Computed values

In adatom on monolayer 1H-MoS₂ (free-standing, one S vacancy in the upper face) under 2% biaxial tension, where it lands from below | r2SCAN+rVV10 (remark: this method missed its lab check) | height above the mid-plane of the sheet: -3.66 angstrom
one Sc atom on suspended single-layer 1H-MoTe₂ with one O substituting for Te on the upper side, where it lands from below | r2SCAN+rVV10 (remark: this method missed its lab check) | height above the mid-plane of the sheet: -3.58 angstrom